Calculated properties

Formula; Space group; Functional; Remark; Energy of mixing from Si4CGe3 and Sn4CGe3 in the Amm2 structure [meV/atom]
Sn₃SiCGe₃; Amm2; HSE06; doubtful: the cell and its end members may not have kept one structure; 24.05
SnSi3CGe3; Pm; mBEEF; doubtful: it includes the strain energy of another functional's geometry; 25.66